Simulation summary

Within HSE06, an oxygen divacancy in alpha-quartz silicon(IV) oxide in P3_221 (μ_tot(q = 0) = 0 μB, μ_tot(q = -1) = 1 μB, q = 0 in a metastable atomic configuration) (remark: such values missed their lab check) is found to have a PL FWHM (0 K, hole capture, initial charge -1) of 0.59 eV.
Within r²SCAN, an excess bromine atom in a-Ti35Si22N43 (ensemble average over cells) (remark: not checked against measurements; a saddle's energy may be too low, if the glass itself settled; leaves out a cell with no converged saddle; a learned potential made the glass) is found to have a zero-point shift in the permeation activation energy relative to Br2(g) of 0.02 eV.
Within DD-RSH-CAM, an iridium dopant on an indium site in Al7InN8 in Cm (ordered phase of the alloy) is found to have a PL FWHM (300 K, hole capture, initial charge 0) of 0.58 eV.
the gas-phase proton-transfer reaction Ta(CH3)3Cl2 + CH3OH → Ta(CH3O)(CH3)2Cl2 + CH4 was studied in ωB97M-V//ωB97X-D3(BJ) (remark: this method missed its lab check on activation energies), where its enthalpic barrier at 298 K from infinitely separated reactants along the singlet reaction path equals 26.6 kJ/mol.
Within r2SCAN on r2SCAN+rVV10 geometries, iron-doped 2H-MoSe2 (P63/mmc) at a doping level of 6.7×10²⁰ atoms/cm³ (4.17% Mo-site substitution) (no SOC, bulk layered, periodic neutral dopants at the undoped r2SCAN+rVV10 lattice constants, mm2 site) (remark: not checked against measurements; another form is close in energy, and other methods may prefer it) is found to have a ΔE_VBM (doped − undoped, lowest sublevel, maj. spin) of -0.292 eV, a spectral weight of the lowest level of the split valence band edge (majority spin) of 31 %, a change in energy with doping of the next-to-lowest level split from the top of the valence band, for majority spin of 0.069 eV and a majority-spin spectral weight of the second-lowest level of the split valence band edge of 62 %.
Within r²SCAN, an O vacancy with added H near the interface of HfO2/SiO2 on Si(001) (model 2) (2.6 Å into the amorphous SiO2 from interface 1, the upper (001) face of Si against SiO2) (remark: one site in one model; not checked against measurements) is found to have an energy released on binding a free H atom, with the defect in charge state +1 both before and after of 4.19 eV, an energy released on binding a free H atom, with the defect in charge state 0 both before and after of 2.71 eV, a binding energy referenced to a single H atom in vacuum (p-type limit with EF at the Si VBM, positive for exothermic binding) of 2.71 eV, an energy required to remove H as a free atom with EF at the center of the Si bandgap of 2.71 eV and a H binding energy with respect to the isolated atom, Fermi energy at the conduction-band edge of Si (positive if binding is favourable) of 2.75 eV.
Within r²SCAN, Ru substituting for Ti at the coincidence interface of C54 TiSi2(001) with Ta-terminated WC-type TaN(0001) (one solute atom per 1.38 nm², matched at 7:19 surface cells, rotated by 4.2°, TaN strained by -1.2% and -1.8%, with a the shortest axis and c the longest) (remark: not checked against measurements; an idealized interface, with no sites tried inside the TaN; the host has moments that may be an artifact) is found to have an E_seg at the most stable segregation site, relative to a substitutional site in bulk TiSi2 (negative if bound) of -0.76 eV.
Reacted HI (split into I (on Ge) and H (on Ge)) on Ge(100)-p(2×2) (clean, buckled dimers) (adsorbed at a surface density of 0.78 × 10¹⁴ per cm²) was studied in r2SCAN on r2SCAN+rVV10 geometries (remark: other products may be lower), where its adsorption-induced vacuum level shift ΔE_vac (relative to the surface without adsorbate) equals 0.22 eV.
Within LAK on r2SCAN geometries, an O atom (bonded to 3 In and 1 Zn; 3.50 Å from the defect) at an O vacancy with one H 2.8 Å away (charge -1; as H on metal; the missing O was bonded to 3 In; the metals nearest to the vacant site are In at 1.6 Å, In at 1.8 Å, In at 2.3 Å, In at 3.2 Å and Ga at 3.6 Å) in amorphous InGaZnO_x (In/Ga/Zn molar ratio 3/1/1) (remark: such values missed their lab check; a learned potential made the glass; it may ionize in a larger cell; metals trap two of the electrons, and in HSE06 such forms are almost never as stable as charge +1) is found to have a ¹⁷O NMR quadrupolar coupling parameter C_Q of 3.05 MHz.
Within HSE06, F on O's site next to Mg on Hf's site in HfO2 in Pca21 (charge 0, spin 1/2, on the O site with 3 Hf at a mean 2.10 Å, about C1 symmetry, nucleus: O with 1 Mg at 2.10 Å and 2 Hf at 2.24 to 2.27 Å, with the most spin) (remark: this charge is never the stable one; the electron may be partly the host's own) is found to have a p-projected spin magnetization within the atom's PAW sphere of 0.677 electrons.
interstitial H in amorphous In-Hf-Zn oxide (In:Hf:Zn = 3:1:2) (mean over 3 sites with 1 In + 1 Zn around the site) was studied in HSE06 (remark: a learned potential made the glass; not checked against measurements; in r2SCAN it would probably ionise first at some sites), where its smallest activation energy for an elementary H jump between metal cations, charge state -1 equals 1.11 eV and its smallest single-jump barrier for metal-bonded H to form a hydroxyl group, charge state -1 equals 0.81 eV.
An O atom (bonded to 1 In and 2 Ga; 3.66 Å from the defect) at interstitial H (charge -1; as H on metal; nearest metals Ga at 1.6 Å, Ga at 1.8 Å, Zn at 2.8 Å, Ga at 3.1 Å and In at 3.2 Å) in amorphous InGaZnO_x (In/Ga/Zn molar ratio 1/4/1) was studied in LAK on r2SCAN geometries (remark: such values missed their lab check; a learned potential made the glass; usually not the lowest form at this charge), where its ¹⁷O NMR quadrupolar coupling parameter C_Q equals 5.13 MHz.